Computed values

antimonyl bromide [C2/m] / r2SCAN+rVV10 / electron mass within layers: 0.38 m_e / electron density of states mass: 0.78 m_e / effective density of conduction states at 300 K: 1.7e+19 per cm³ / distance to the next conduction band: 1.57 eV / hole mass: 0.68 m_e / hole mass within layers: 0.51 m_e